| formula | symmetry | case | method | remark | result |
|---|---|---|---|---|---|
| adsorbed layer of H atoms on Si/Ti-terminated Ti₅Si₃(0001) | - | 1.44 nm² cell | rev-vdW-DF2 | lies above a mixture of thinner and denser layers in rev-vdW-DF2 | surface work function at 8.3 adsorbates/nm² 4.30 eV; Bader net charge per adsorbed species (mean) at 8.3/nm² -0.62 e; surface work function at 12.5 adsorbates/nm² 4.31 eV; Bader net charge per adsorbed species (mean) at 12.5/nm² -0.61 e |
| N-covered Cu(100) at a coverage of 7.9 N atoms/nm², starting from the clean surface | - | 1.01 nm² cell | RPBE//r²SCAN+rVV10 | r2SCAN+rVV10 missed its lab check on level shifts | Φ 4.43 eV; Φ(modified) − Φ(unmodified) 0.09 eV |
| F/O/Mo(110) (7.2 F nm⁻² adsorbed after ½ ML O in threefold hollows with 2×1 order) | - | 1.12 nm² cell | RPBE//r²SCAN+rVV10 | a rebuilt layer, which a real surface needn't reach; r2SCAN+rVV10 missed its lab check on level shifts | Φ 5.58 eV; Φ(modified) − Φ(unmodified) 0.69 eV |
| initially bare Ru(0001), after adsorbing 15.9 S per nm² | - | 0.76 nm² cell | r²SCAN+rVV10 | a rebuilt layer, which a real surface needn't reach; this method missed its lab check on level shifts | Φ 5.09 eV; Φ(modified) − Φ(unmodified) 0.01 eV |
| RuAl | Pm-3m | free-standing 1.04 nm thick (100) film, 7 atomic layers, both faces Al-terminated, with 5.6 H atoms/nm² adsorbed in an ordered layer on the top face | r2SCAN meta-GGA | this method missed its lab check on elements' work functions | average work function of the top and bottom surfaces 4.28 eV |
| pseudomorphic Fe/Pt(111) | - | 3 monolayers | r²SCAN+rVV10 | the slab's magnetism may be an artefact | Φ 4.30 eV; shortest distance between the first layer and substrate Pt atoms 2.60 Å; mean Bader charge per first-layer atom 0.38 e; magnitude of the topmost atomic layer's Hirshfeld magnetic moment per atom (spin only) 3.08 μB; first moment of the top layer's d-projected DOS relative to E_F -1.22 eV |
| pseudomorphic V/Ni(110) | - | 2 monolayers | r²SCAN+rVV10 | - | Φ 3.98 eV; shortest distance between the first layer and substrate Ni atoms 2.48 Å; mean Bader charge per first-layer atom 0.44 e; magnitude of the topmost atomic layer's Hirshfeld magnetic moment per atom (spin only) 1.70 μB; first moment of the top layer's d-projected DOS relative to E_F 0.67 eV |
| Mo₃Al | #223 | unsupported nanowire of diameter 0.6 nm with its axis along [111], made, 16 atoms per repeat, as Al4Mo12 | r2SCAN meta-GGA | this method missed its lab check on elements' work functions; magnetic here, unlike the bulk, perhaps spuriously | work function Φ 3.85 eV |